Computed values

- La2RuIr3 (#194), In replacing Ir, 5.56% In substitution: vdW-DF2 density of states within about 0.4 eV of the Fermi energy 0.717 states/eV per atom
- alpha-tungsten diphosphide, Bi replacing P (6-fold site), substitution level 1/24: r²SCAN substitution energy E_sub 3.26 eV
- Ba3MoO6 (R-3): DD-RSH-CAM calculated band gap E_g 4.88 eV
- Ti3Co2Cu (#164), (10-10) surface plane, 14.5 Å thick film: LDA calculated band gap E_g 0.00 eV